DFT results

We ran rev-vdW-DF2 on hexagonal Bi2Ge2Te5 in P-3m1 and found that its atomic volume is 31.3 Å3/atom.

We ran r²SCAN+rVV10 on Y$_{2}$Te$_{3}$ in Fddd, orthorhombic and found that its atomic volume is 34.6 Å3/atom.

We ran rev-vdW-DF2 on Si$_{2}$Te in Cmcm, orthorhombic and found that its atomic volume is 25.8 Å3/atom.

We ran HSE06+D3 on In$_{2}$SnS in I-42d, tetragonal and found that its atomic volume is 29.6 Å3/atom.